| Crystal | Symmetry | System | Method | Result |
|---|---|---|---|---|
| KGeBi | P6_3mc, no. 186 | - | PET-OMat-S (machine-learned potential) | c44 7.78 GPa; polycrystalline Poisson's ratio ν (Hill average) 0.295; longitudinal wave velocity of the polycrystalline aggregate 2.614 km/s; isotropic aggregate VS 1.409 km/s; Debye temperature from elastic constants 142.2 K |
| Mn2Rh3Ge | P-3m1, no. 164 | under 3 GPa | r²SCAN | DOS near EF (about ±0.2 eV) 0.250 states/eV per atom; spin polarisation in the vicinity of the Fermi level 55.28 %; maximum local spin moment 3.921 μ_B; mL (most magnetic element) 0.014 μ_B |
| RuBi4Br2 | I4/m | +3% biaxial strain in the (110) plane | r2SCAN+D3(BJ) | unit-cell edge length c 6.987 Å; average nearest-neighbour interatomic distance 2.879 Å; shortest Ru–neighbor distance in the first coordination shell 2.768 Å; longest Ru bond length in the first coordination shell 2.947 Å |
| ScMnCl5 | C2/c, no. 15 | collinear uudd ordering | HSE06 | maximum local spin moment 4.286 μ_B; energy difference ΔE with respect to the FM-initialised solution -1.034 meV per Mn atom |
| Ni2AgSn6 | C2/m, no. 12 | - | SevenNet-l3i5 (machine-learned potential) | ΔEf -0.1 eV/atom |
| NaAlSe2 | P-3m1, no. 164 | - | r²SCAN | Debye temperature from elastic constants 337.5 K |
| Sc4C2SbAs | P-6m2, no. 187 | - | r²SCAN | DOS near EF (about ±0.2 eV) 0.271 states/eV per atom |
| BiNi2F9 | P321, no. 150 | - | r²SCAN | volumetric mass density 5.376 g/cm^3; average nearest-neighbour interatomic distance 1.907 Å; a-axis length 4.982 Å; unit-cell edge length c 7.147 Å; mean bond length between the Ni site and its 6 nearest neighbours 1.878 Å |